Simulation summary

crystal  space group  case  method  result
cubic Mg3P  Pm-3m  -  LDA  volume 18.0 Å³/atom
tetragonal GdOBr  P4/nmm  ε_biax = -3% in the (001) plane, all other strains zero  PBE+D3(BJ)  mean distance to the nearest neighbour 2.528 Å; shortest distance from Br to its first shell of neighbours 3.102 Å; longest distance from Br to its first shell of neighbours 3.997 Å